First-principles data

short-circuited metal-ferroelectric-metal capacitor with (001)-oriented Pca21 Hf0.5Zr0.5O2 and RuAl(110) electrodes, 8 cation planes thick, ordered alloy, CsCl-type RuAl strained to fit the film, abrupt single-domain model, polarization counted from cubic fluorite, with 1/2 F added for each outermost cation at its top interface, polarized away from the top interface, at the interface that the polarization points away from by r²SCAN+rVV10 (remark: not checked against measurements) => density of atomic contacts across the interface between film-side O and electrode-side Al 7.6 per nm², minimum distance between O in the film and Al in the electrode 1.79 angstrom, average O(film)–Al(electrode) contact distance 1.85 angstrom, density of atomic contacts across the interface between film-side F and electrode-side Al 2.5 per nm², minimum distance between F in the film and Al in the electrode 1.82 angstrom, average F(film)–Al(electrode) contact distance 1.83 angstrom